| Formula | Space group | Theory | Remark | ΔE_mix vs. P3m1 InSbS3 and P3m1 InSbTe3 [meV/atom] |
|---|---|---|---|---|
| InSbTe2S | Cm | rVV10 | doubtful: the cell and its end members may not have kept one structure | 34.8 |